Simulation summary

r2SCAN gives the Ca_La-H_i complex in rhombohedral lanthanum aluminate (charge 0) (remark: such values missed their lab check, which had only other elements) an initial-state ΔBE(Al 2p) vs. defect-free crystal (single atom at r = 2.7 Å from defect center) of 0.23 eV, an initial-state ΔBE(Al 2p) vs. defect-free crystal (single atom at r = 2.8 Å from defect center) of 0.08 eV and an initial-state ΔBE(La 3d) vs. defect-free crystal (single atom at r = 3.2 Å from defect center) of -0.04 eV.

ωB97M-V//ωB97X-D3(BJ) predicts that the gas-phase dissociation Si(OMe)3(acac)⁻ → Si(OMe)2(acac)⁻ (rearranged) + OCH3 (acac: acetylacetonato) (remark: not checked against measurements) has a 0 K dissociation energy of 3.32 eV.

rev-vdW-DF2 predicts that the band of the umbrella of CH3 bonded to C (mixed with the wag of CH2 bonded to C and N; 2 modes per cell) at the reacting site before the step O-H* + O-SiH2(NEt2)* → (O)2SiH2* + HNEt2 (earlier: SiH2(NEt2)2 binds at O-H and loses NEt2 as HNEt2) on InGaZnO4 (amorphous, surface OH: 6.9 nm⁻²) (1.2 nm² cell) (remark: such values missed their lab check in r2SCAN+rVV10; one small patch, and a learned potential made the glass) has an intensity-weighted average harmonic wavenumber of 1357 cm-1.

r2SCAN on r2SCAN+rVV10 geometries predicts that intact adsorbed SiMe3(OH) on Ir(111), with a quarter layer of O in fcc hollows (2×2) (coverage 0.98 per nm²) has a work function of the adsorbate-covered surface of 4.66 eV.

rev-vdW-DF2 gives outward diffusion of C at the Ni-terminated δ-Ni2Si(100) surface (axes b < a < c, 1.9 C atoms/nm², from its most stable site up to 2.15 Å deep to that on the surface) (remark: not checked against measurements; a lower minimum on the inner side makes the barrier from there higher; the highest saddle may be that of a move along the surface) a zero-point energy (ZPE) contribution to the activation barrier of -0.01 eV.

r2SCAN ΔSCF predicts that the N_O-H_i complex in alpha-tin monoxide (charge 0, atom: O with 4 Sn at 2.10 to 2.26 Å, 4.0 Å from the defect) (remark: such values missed their lab check) has an O 1s core-level shift (CLS) referenced to the ideal bulk crystal of 0.34 eV, an O 1s initial-state CLS vs. defect-free bulk of 0.26 eV and a screening contribution to the O 1s binding-energy shift with respect to the pristine crystal of 0.08 eV.

r2SCAN on r2SCAN+rVV10 geometries predicts that the reaction Si-H + HCl → Si-Cl + H2 of one molecule with one Si-H bond in hydrogenated amorphous silicon, with 10% H (modelled as H12Si108) (at one 1.5 Å bond picked for a low product, with the attacked Si bonded to 1 H and 3 Si, and the leaving H to 1 Si) (remark: not checked against measurements; a learned potential made the glass; some cells of the glass have a lower form) has an insertion energy of the intact molecule from the gas phase to a site beside the bond in the empty glass of 0.45 eV.

r2SCAN gives an O atom (bonded to 1 Ga and 3 Zn; to 1 Ga and 2 Zn without the defect; 2.78 Å from the defect) at interstitial H (charge -1; as H on metal; nearest metals Ga at 1.7 Å, Zn at 1.7 Å, Ga at 2.6 Å, Zn at 2.9 Å and Zn at 3.3 Å) in amorphous gallium zinc oxide with an atomic Ga:Zn ratio of 1:2 (remark: not checked against measurements; a learned potential made the glass; usually not the lowest form at this charge; without the cell's charged background, about 0.2 eV higher per unit of positive charge; with the core hole its sign may differ) an initial-state O 1s core-level binding energy shift relative to the O average in the defect-free film of -0.35 eV and an initial-state chemical shift of the O 1s XPS binding energy from the same atom's defect-free value of 0.15 eV.

r2SCAN+rVV10 gives a Si dangling bond (backed by two Si and one Ge, a centre of the Pb family) near the interface of SiO2 on Si0.75Ge0.25(001) strained to Si (0.9 Å into the Si0.75Ge0.25 from interface 1, total charge 0, reaction: Si-H + H2S → Si-SH + H2) (remark: one path at one site in one model; the reactants have a lower arrangement; not checked against measurements) a forward reaction barrier of 1.15 eV.

HSE06 on r2SCAN geometries predicts that an O atom (bonded to 2 In and 1 Ga; to 3 In and 1 Ga without the defect; 2.70 Å from the defect) at an O vacancy (charge +2; the missing O was bonded to 1 In and 2 Ga; nearest metals Ga at 2.1 Å, Ga at 2.2 Å, In at 2.3 Å, Ga at 3.2 Å and In at 3.5 Å) in amorphous indium gallium oxide with an atomic In:Ga ratio of 2:1 (remark: such values missed their lab check; a learned potential made the glass) has a ¹⁷O quadrupolar coupling constant C_Q of 5.00 MHz.

HSE06 predicts that Mn_Zr in baddeleyite (zirconia) (charge +1, spin 2, about C1 symmetry, nucleus: O with 1 Mn at 2.05 Å and 3 Zr at 2.16 to 2.48 Å, 2.05 Å from the atom with the most spin) has a ¹⁷O A-tensor eigenvalue of smallest magnitude of -1.43 MHz, an intermediate-magnitude principal value of the ¹⁷O hyperfine tensor of -1.85 MHz, an oxygen-17 hyperfine interaction tensor eigenvalue farthest from zero of 4.07 MHz and an A_iso^core(¹⁷O) of -0.58 MHz.

rev-vdW-DF2 predicts that Rh(100) with subsurface interstitial S (1.7 S atoms/nm², most stable site 2.15 to 4.3 Å deep) (remark: this method missed its lab check on pure metals) has an absorption energy (S referenced to gas-phase H2S − H2, negative = exothermic) of 1.64 eV and an energy with respect to surface-adsorbed S of 4.58 eV.

r2SCAN gives P on Mg's site in MgZn7Se8 in F-43m (an ordered alloy) a P local moment for q = 0 (PAW sphere) of 0.33 μ_B.

r2SCAN predicts that interstitial H next to interstitial H in cubic Y2O3 in Ia-3 (charge 0, C1 symmetry, local vibrational mode: the 5th highest of 6, a bend or wag of H across its bond to O) (remark: the structure may be metastable in r2SCAN) has a change in harmonic vibrational wavenumber upon substituting deuterium for both hydrogen atoms in the defect of -247.9 cm-1 and a ratio of harmonic wavenumbers before and after replacing both H atoms in the defect with deuterium of 1.365.

PBEsol gives Sr- and Nb-codoped o-ZrO2 (Pca2₁), Sr at 3.12% and Nb at 6.25% of the cation sublattice (stress-free, one quasi-random Zr29Nb2SrO64 cell) an average low-frequency dielectric constant at constant strain of 27.7, a clamped static relative permittivity along a (long axis) of 23.9, a static relative permittivity εr along the b axis at constant strain of 30.8 and a static dielectric constant parallel to the polarization axis c at constant strain of 28.5.

harmonic transition-state theory on optB88-vdW//rev-vdW-DF2 predicts that the elementary step SiCl4* → SiCl3* + Cl* on C54-phase TiSi2(111) (Si termination) with Cl pre-adsorbed at 10.3 per nm² (1.36 nm² cell) (remark: the same calculation in rev-vdW-DF2 missed its lab check on clean surfaces' barriers; the surface itself rearranges; the layer rearranges into a lower form than its reference; an adsorbed state may be short-lived; the layer has a lower arrangement that the search missed; the barrier may be too high, as the path starts above the reactants' lowest state; counts from the reactant's rearranged layer; the top may be too high, as its layer is in a higher form than the reactant's; may include a further rebuilding of the surface; the barrier may be too low, as DFT didn't follow the whole path; may be too fast, as any rise to the separated fragments isn't counted) has a lg(k_fwd/s⁻¹) at 200 °C of -10.0, a lg(k_fwd/s⁻¹) at 300 °C of -6.0 and a lg(k_fwd/s⁻¹) at 400 °C of -3.1.

transition-state theory on HSE06-D3(BJ)//r2SCAN+rVV10 gives the reaction O-TiCl3* + H2O → O-TiCl2(OH)* + HCl (co-reactant's ligand exchange; following O-H* + TiCl4 → O-TiCl3* + HCl; the grafted Ti is bonded to one O and one OH of the surface) on OH-covered a-HfO2 with 6.7 OH sites per nm² (1.19 nm² cell) (remark: r2SCAN+rVV10 missed its lab check on barriers; one patch of a glass that a learned potential made; the products lie above the transition state) a common logarithm of the reaction rate in s⁻¹ per open site under 1 Torr of reactant gas at 100 °C of 2.9, a common logarithm of the reaction rate in s⁻¹ per open site under 1 Torr of reactant gas at 200 °C of 2.7, a common logarithm of the reaction rate in s⁻¹ per open site under 1 Torr of reactant gas at 300 °C of 2.6, a common logarithm of the reaction rate in s⁻¹ per open site under 1 Torr of reactant gas at 400 °C of 2.6, a log10(kf/s⁻¹) at 100 °C starting from the adsorbed pre-reaction complex of 5.9 and a log10(kf/s⁻¹) at 200 °C starting from the adsorbed pre-reaction complex of 7.2.

HSE06 predicts that an O vacancy with added 2 H near the interface of SiO2 on the polar faces of 4H-SiC (0.7 Å into the amorphous SiO2 from interface 2, the C face, (000-1), of 4H-SiC against SiO2) (remark: one site in one model; the passivant doesn't stay bonded at the defect; its depth differs with its charge; this method missed its lab check) has an isotropic Si-29 hyperfine coupling constant of the atom with the largest spin density, charge state +1 of -1175.9 MHz.

PBEsol ΔSCF on r2SCAN+rVV10 geometries gives a Cl atom (bonded to Si of the surface) of reacted SiH2Cl2 (split into ClH2Si (on Ge) and Cl (on Si)) on bare Si0.5Ge0.5(100) slab with surface dimers buckled in a p(2 × 2) pattern (coverage 0.82 per nm²) (remark: its lab check passed, but had no case like this; one random arrangement of the alloy; other products may be lower) a Cl 2p3/2 BE (vs. E_vac of the adsorbate-free surface, one-point calibration to experiment) of 203.87 eV.

ωB97X-D3(BJ) predicts that the reactant complex of the gas-phase abstraction Ru(cymene)(chd) + OH → Ru(cyclo[C(CH(CH2)(CH3))CHCHC(CH3)CHCH])(chd) + H2O (doublet; chd: 1,3-cyclohexadiene, cymene: p-cymene) has a C-H bond length (bond that breaks during the reaction) of 1.10 Å, a Mayer bond order (MBO) of the C–H bond cleaved during the reaction of 0.95, a r(O–H) for the bond made in the reaction of 2.68 Å and a Mayer bond order (MBO) of the O–H bond created during the reaction of 0.00.

PBEsol on HSE06 geometries gives a vacancy of Ge next to interstitial F in diamond-cubic Ge in Fd-3m (at the measured lattice, charge -1, spin 1, about Cs symmetry, nucleus: Ge with 4 Ge at 2.45 to 2.50 Å, 2.5 Å from the atom with the most spin, mean of 2 alike) (remark: the ground state is unsure; probably depends on the cell's size; not a gapped ground state in this method; the isotropic part lacks core polarization) a ⁷³Ge Fermi contact hyperfine interaction of -6.81 MHz and a ⁷³Ge anisotropic hf coupling A_aniso (A∥ = A_iso + 2A_aniso) of -0.56 MHz.

rev-vdW-DF2 predicts that one iridium atom incorporated in gamma-phase TiAl at the aluminum lattice site 2.7 Å below the (110) surface terminated by aluminum (indices of the four-atom cell) (remark: this method missed its lab check on pure metals) has a formation energy of substitutional Ir on the Al site (referenced to the elemental solids) of -1.03 eV and a ΔE_seg (this site minus the equivalent site at 5.5 Å depth) of -0.03 eV.

DD-r2SCAN predicts that the C_Si-F_C complex in 4H-silicon carbide in P6_3mc, No. 186 (on the hexagonal site of Si and the quasi-cubic site of C, and after taking an electron on the hexagonal site of C and the hexagonal site of Si, net spin 1 μB at charge -2 and 0 μB at charge -3, in a metastable form at charge -3) (remark: one charge is never the lowest (negative U); such values missed their lab check) has a vertical defect-to-conduction-band transition energy, initial charge -3 of 0.68 eV and a vertical emission energy for recombination of a valence band hole with the defect in charge state -3 of 2.82 eV.

r2SCAN+rVV10 predicts that one N atom on free-standing monolayer h-BN with a four-atom hole (one N and its three neighbours) whose 6 rim atoms are replaced by O (at the transition state for passing through) (remark: changing places with one of the sheet's atoms may be far easier) has a guest–midplane distance of 0.01 Å, a net Bader charge of nitrogen of -0.04 e, a μ_N (PAW sphere) of 2.06 μ_B, a d_min(guest N–sheet O) of 2.57 Å, a d_min(guest N–sheet B) of 2.93 Å and a largest sheet-atom displacement of 0.03 Å.

TASK gives a SH-treated Si dangling bond (N3 back-bonded) near the Si3N4/GaN interface on the polar faces (5.1 Å into the amorphous Si3N4 from interface 2, the N face, (000-1), of GaN against Si3N4) (remark: one site in one model; a metastable level in HSE06; a lower structure may be missing; the defect moves or rebonds away from this site; the carrier is trapped on other atoms nearby; the same calculation in HSE06 missed its lab check) a thermodynamic charge-state transition energy (+1/0) from the valence band top of GaN of 0.54 eV.

PBEsol ΔSCF on r2SCAN+rVV10 geometries predicts that a Ga atom (in C4H10Ga; bonded to 2 C, and to 3 Al of the surface) of reacted GaEt3 (split into C4H10Ga (on Al) and C2H5 (on Al)) on pristine Al(111) (coverage 0.91 per nm²) (remark: not checked against measurements; other products may be lower) has a ΔBE Ga 2p3/2 + φ (ref. Ga bonded to 3 C in gaseous GaEt3, φ of the adsorbate-free surface) of -2.46 eV.

rev-vdW-DF2 predicts that the band of the antisymmetric C-H stretch of CH2 bonded to C and N (the lower in wavenumber of 2 such; one mode per cell) at the reacting site before the step O-H* + (O)2Hf(NEtMe)2* → (O)3Hf(NEtMe)* + HNEtMe (earlier: Hf(NEtMe)4 binds at O-H and loses NEtMe as HNEtMe, then the grafted group loses NEtMe as HNEtMe to another O-H) on SiO2 (amorphous, surface OH: 4.1 nm⁻²) (1.5 nm² cell) (remark: such values missed their lab check in r2SCAN+rVV10; one small patch, and a learned potential made the glass) has a harmonic frequency ω of 2875 cm-1.

r2SCAN-D4//ωB97X-D3(BJ) predicts that the gas-phase reaction CoCp(CO) + Si(OOH)(OSiH3)3 → CoH(OOSi(OSiH3)3)Cp(CO) (second reactant: a molecular model of a hydroperoxide; surface modeled: silica) (remark: not checked against measurements) has a ΔH‡(298 K) relative to separated reactants on the triplet surface of 46.7 kJ mol⁻¹.

HSE06 on r2SCAN geometries gives Y replacing Ga at an edge-type threading dislocation with an a-type Burgers vector in gallium nitride (GaN) in P6_3mc, No. 186 (Burgers vector 1/3⟨11-20⟩, line along [0001], glide plane (1-100), core structure: 8 ring, one defect per 10.4 Å of line) (remark: the same calculation in r2SCAN missed its lab check in Si; the clean core has a lower form, which was corrected for; the core shifts or is rebuilt, so it depends on the defects' spacing) a segregation energy to the dislocation with EF at VBM + 0.65 eV, sign chosen so that positive means attraction of 3.05 eV and a segregation energy to the dislocation with EF at VBM + 2.84 eV, sign chosen so that positive means attraction of 3.05 eV.

r2SCAN + T-matrix and Boltzmann transport gives La_In in wurtzite indium nitride (neutral, averaged over directions) (remark: this method missed its lab check) a number density of defects degrading the 300 K lattice thermal conductivity by 10% of 9.1e+18 cm^-3 and a number density of defects degrading the 300 K lattice thermal conductivity by 50% of 1.5e+20 cm^-3.

r2SCAN gives an O atom (bonded to 3 Ga; 1.70 Å from the defect) at interstitial H (charge -1; as a hydroxyl; nearest metals Zn at 2.5 Å, Zn at 2.5 Å, Ga at 2.6 Å, Ga at 2.6 Å and Ga at 2.9 Å) in amorphous indium gallium zinc oxide with an atomic ratio of In:Ga:Zn = 1:2:1 (remark: not checked against measurements; a learned potential made the glass; metals trap two of the electrons, and in HSE06 such forms are almost never as stable as charge +1; includes a lasting rearrangement of the glass; without the cell's charged background, about 0.2 eV higher per unit of positive charge; with the core hole its sign may differ) an initial-state O 1s core-level binding energy shift relative to the O average in the defect-free film of 0.43 eV and an initial-state chemical shift of the O 1s XPS binding energy from the same atom's defect-free value of 0.19 eV.

r2SCAN gives the (0001) facet of Ti2AlN in P6_3/mmc, No. 194 (MAX-phase structure, 27.2 Å slab, relaxed in the 1×1 cell, cut between atomic planes 2.24 Å apart, with Ti outermost on one side and Al on the other, on the side cut with Al outermost, for the outermost Al atom) (remark: r2SCAN probably overstates the clean faces' magnetism) an outward displacement from the ideal bulk position of -0.01 Å, a displacement parallel to the surface from the ideal bulk site of 0.00 Å, a q_Bader of -0.41 e, a nearest Al–Ti separation of 2.808 Å and a site-resolved magnetic moment of 0.00 μ_B.